| Compound | Space group | Case | Functional | Surface energy [J/m²] |
|---|---|---|---|---|
| Sb$_2$O$_2$ClF | Pc, monoclinic | (210) surface plane | r2SCAN+rVV10 | 0.22 |